Simulation summary

Q: What does optB88-vdW//rev-vdW-DF2 give for an adlayer of Cp on Ni/Si-terminated NiSi(010) (axes b < a < c) (periodic surface cell of 1.73 square nanometres) (remark: not checked against measurements)?
A: The mean reaction energy per adsorbate for forming the adlayer from CH$_4$(g) and H$_2$(g), at 4.0 nm⁻² is 5.17 eV.

Q: What does rev-vdW-DF2 give for an adlayer of CH3C on Si-terminated tetragonal MoSi2(112) (1.24 nm² cell) (remark: not checked against measurements; the surface itself rearranges)?
A: The mean reaction energy per adsorbate for forming the adlayer from CH$_4$(g) and H$_2$(g), at 4.8 nm⁻² is 1.54 eV, the mean reaction energy per adsorbate for forming the adlayer from CH$_4$(g) and H$_2$(g), at 5.6 nm⁻² is 1.62 eV, the mean reaction energy per adsorbate for forming the adlayer from CH$_4$(g) and H$_2$(g), at 6.5 nm⁻² is 1.71 eV, the mean reaction energy per adsorbate for forming the adlayer from CH$_4$(g) and H$_2$(g), at 7.3 nm⁻² is 1.79 eV and the mean reaction energy per adsorbate for forming the adlayer from CH$_4$(g) and H$_2$(g), at 8.9 nm⁻² is 2.06 eV.